Task: estimate the SevenNet-0+D3(BJ) (machine-learned potential) result for neutral antisite Zn on the Ga sublattice (Zn_Ga) in rhombohedral InGaZnO₄ (space group R3m) (relative to the pure elements, supercell of 28 atoms).
Answer: formation energy 2.1 eV

Task: estimate the PET-OMAD-S (machine-learned potential) result for neutral antisite Se on the S sublattice (Se_S) in trigonal TaWSSe₃ (space group P3m1) (relative to the pure elements, supercell of 24 atoms) (remark: doubtful: it includes the strain energy of another functional's geometry).
Answer: formation energy 0.3 eV

Q: What does DFT (PBE) give for monoclinic ordered NiGe₀.₅Si₀.₅ (space group P2₁/m)?
A: The volume is 13 Å³ per atom.

Q: What does MACE-MPA-0 (machine-learned potential) give for the orthorhombic FeNi₂Zn (110) surface (space group Pmmm) (t_film = 6.1 Å)?
A: The surface energy is 1.6 J/m².

Task: estimate the DFT (PBEsol) result for a neutral vacancy on the Ge sublattice (V_Ge) in monoclinic Pb₂GeS₄ (space group P2₁/c) (28-atom supercell).
Answer: mean outward shift of the defect site's first shell of neighbours -0.437 Å and largest shift of a host atom 1.619 Å

Q: What does DFT (PBEsol) give for the orthorhombic FeCoB₂ (010) surface (space group Pmc2₁) (t_film = 3.9 Å)?
A: The magnetic moment is 0.8 μB per atom.

Task: estimate the PBEsol+D3 result for As substituting for P (site 2 of 6) in InGaP2 (space group Cm) (1 in 18) (remark: doubtful: it includes the strain energy of another functional's geometry).
Answer: substitution energy 0.1 eV

Q: What does DFT (r2SCAN) give for orthorhombic WRuIr₂O₈ (space group Cmmm)?
A: The density of states within about 0.4 eV of the Fermi level is 0.328 states/eV per atom.

Q: What does r2SCAN+SOC give for the tetragonal LaSH (100) surface (space group P4/nmm) (t_film = 16.3 Å)?
A: The calculated band gap is 0.9 eV.

Task: estimate the TPSS result for cubic ScLiSn (space group F4̄3m).
Answer: density of states within about 0.4 eV of the Fermi level 0.225 states/eV per atom

Q: What does DFT (LDA) give for a 2D form of CdI2-type HfSe₂ (4-layer stack)?
A: The calculated band gap is 0.3 eV.
As measured, bulk HfSe2 (P-3m1) has a band gap of 1.1 eV.

Task: estimate the DFT (r2SCAN) result for the (100) surface of SnPb2Se2Te (space group Immm) (4.3 Å film) (remark: doubtful: it includes the strain energy of another functional's geometry).
Answer: surface energy 0.2 J/m²